DFT results

At the B3LYP-D4/C-PCM with no outer waters level, [Cu(CH$_{3}$O$_{3}$S)(H$_{2}$O)$_{5}$]+ in water (octahedral, doublet, ligand bound by 1 sulfuryl O; ligand, in any protonation state: methanesulfonate) shows a bond length from Cu to the ligand's sulfuryl O of 2.016 Å, a shortest bond length from Cu to water of 2.024 Å and a longest bond length from Cu to water of 2.333 Å.
At the B3LYP-D4/C-PCM with no outer waters level, [Cu(CH$_{3}$O$_{3}$S)(H$_{2}$O)$_{3}$](aq) (roughly tetrahedral, singlet, ligand bound by 1 sulfuryl O; ligand, in any protonation state: methanesulfonate) shows a bond length from Cu to the ligand's sulfuryl O of 2.352 Å, a shortest bond length from Cu to water of 2.039 Å and a longest bond length from Cu to water of 2.258 Å.
At the B3LYP-D4/C-PCM with no outer waters level, aqueous [Cu(SO4)(H2O)3]⁻ (roughly tetrahedral, singlet, ligand bound by 1 sulfuryl O; ligand, in any protonation state: sulfate) shows a bond length from Cu to the ligand's sulfuryl O of 1.998 Å, a shortest bond length from Cu to water of 2.026 Å and a longest bond length from Cu to water of 2.385 Å.